{"compound": "CoNiGeSi", "space_group": "P21", "system": "+2% [010] uniaxial strain", "method": "GGA-PBEsol", "longest distance from Ge to its first shell of neighbours [Å]": 2.840, "mean transverse strain [%]": -0.661}
{"compound": "Hg4GeS6", "space_group": "Cc", "system": "+1.5% biaxial strain in the (001) plane", "method": "GGA-PBE", "longest distance from Ge to its first shell of neighbours [Å]": 2.255, "strain normal to the (001) plane [%]": -1.140}
{"compound": "Ge8Si7C", "space_group": "Cm", "system": "-2.4% [001] uniaxial strain", "method": "DFT-LDA", "longest distance from Ge to its first shell of neighbours [Å]": 2.429, "mean transverse strain [%]": 0.622}
{"compound": "thortveitite-type In2Ge2O7", "space_group": "C2/m", "system": "+2.4% equibiaxial strain in (010)", "method": "GGA-PBE", "longest distance from Ge to its first shell of neighbours [Å]": 1.788, "strain normal to the (010) plane [%]": -2.829}
{"compound": "ordered Ca3Si0.5Ge0.5O", "space_group": "Imm2", "system": "+0.8% [100] uniaxial strain", "method": "GGA-PBE", "longest distance from Ge to its first shell of neighbours [Å]": 3.634, "mean transverse strain [%]": -0.136}
{"compound": "GeS2", "space_group": "Ibam", "system": "+1.2% equibiaxial strain in (001)", "method": "r2SCAN+D3(BJ)", "longest distance from Ge to its first shell of neighbours [Å]": 2.227, "strain normal to the (001) plane [%]": -0.029}
{"compound": "KLi3GeO4", "space_group": "P-1", "system": "-1.5% equibiaxial strain in (001)", "method": "GGA-PBEsol", "longest distance from Ge to its first shell of neighbours [Å]": 1.845, "strain normal to the (001) plane [%]": 0.905}
{"compound": "VTi3Si2Ge2", "space_group": "Pm", "system": "+1.2% equibiaxial strain in (010)", "method": "r2SCAN meta-GGA", "longest distance from Ge to its first shell of neighbours [Å]": 2.988, "strain normal to the (010) plane [%]": -0.942}
{"compound": "Pt2PdNiGe4", "space_group": "Pm", "system": "-4.5% [001] uniaxial strain", "method": "GGA-PBEsol", "longest distance from Ge to its first shell of neighbours [Å]": 2.921, "mean transverse strain [%]": 1.660}
{"compound": "ordered NiGe0.5Si0.5", "space_group": "P21/m", "system": "-1% equibiaxial strain in (001)", "method": "GGA-PBEsol", "longest distance from Ge to its first shell of neighbours [Å]": 2.745, "strain normal to the (001) plane [%]": 1.063}
{"compound": "GeSi2O6", "space_group": "C2", "system": "-1% [001] uniaxial strain", "method": "GGA-PBE", "longest distance from Ge to its first shell of neighbours [Å]": 1.756, "mean transverse strain [%]": 0.228}
{"compound": "PtPdGeSi", "space_group": "P21/m", "system": "-1% equibiaxial strain in (001)", "method": "GGA-PBE", "longest distance from Ge to its first shell of neighbours [Å]": 2.928, "strain normal to the (001) plane [%]": 1.190}
{"compound": "HfNb3Si3Ge", "space_group": "Pm", "system": "-0.5% [010] uniaxial strain", "method": "GGA-PBE", "longest distance from Ge to its first shell of neighbours [Å]": 2.891, "mean transverse strain [%]": 0.179}
{"compound": "ordered TiNiGe0.25Si0.75", "space_group": "Pm", "system": "pressure: 4 GPa", "method": "GGA-PBEsol", "longest distance from Ge to its first shell of neighbours [Å]": 2.615, "change in volume [%]": -2.078}
{"compound": "GeSc2SeTe3", "space_group": "Imm2", "system": "+0.8% [010] uniaxial strain", "method": "r2SCAN meta-GGA", "remark": "doubtful", "longest distance from Ge to its first shell of neighbours [Å]": 3.138}
{"compound": "SnGeO4", "space_group": "Pmn21", "method": "GGA-PBE", "longest distance from Ge to its first shell of neighbours [Å]": 1.982}
{"compound": "orthorhombic Ca2Ge", "system": "-0.5% equibiaxial strain in (001)", "method": "r2SCAN meta-GGA", "longest distance from Ge to its first shell of neighbours [Å]": 3.568, "strain normal to the (001) plane [%]": 0.359}
{"compound": "Si5C4Ge", "space_group": "Imm2", "system": "-2.25% biaxial strain in the (001) plane", "method": "r2SCAN meta-GGA", "longest distance from Ge to its first shell of neighbours [Å]": 2.269, "strain normal to the (001) plane [%]": 1.573}
{"compound": "Pt3Ni3Ge2Si", "space_group": "Pm", "system": "-4.5% biaxial strain in the (001) plane", "method": "GGA-PBEsol", "longest distance from Ge to its first shell of neighbours [Å]": 2.779, "strain normal to the (001) plane [%]": 6.140}
{"compound": "ordered Hf0.5Ti0.5Ge", "space_group": "Pmma", "system": "+3.6% equibiaxial strain in (001)", "method": "GGA-PBEsol", "longest distance from Ge to its first shell of neighbours [Å]": 2.971, "strain normal to the (001) plane [%]": -5.623}
{"compound": "PtNi3GeSi3", "space_group": "Pm", "system": "+1.5% biaxial strain in the (010) plane", "method": "GGA-PBEsol", "longest distance from Ge to its first shell of neighbours [Å]": 2.504, "strain normal to the (010) plane [%]": -1.957}
{"compound": "ordered Ge0.5Si2.5N4", "space_group": "Pm", "system": "-1.2% equibiaxial strain in (100)", "method": "GGA-PBEsol", "longest distance from Ge to its first shell of neighbours [Å]": 1.832, "strain normal to the (100) plane [%]": 0.918}
{"compound": "ordered Sn0.25Ge0.25Si0.5O2", "space_group": "P2/m", "system": "-1.2% equibiaxial strain in (001)", "method": "GGA-PBE", "longest distance from Ge to its first shell of neighbours [Å]": 1.948, "strain normal to the (001) plane [%]": 1.277}
{"compound": "ordered GeS0.5Te0.5", "space_group": "Pm", "system": "-1.6% equibiaxial strain in (001)", "method": "GGA-PBE", "longest distance from Ge to its first shell of neighbours [Å]": 2.538, "strain normal to the (001) plane [%]": -0.003}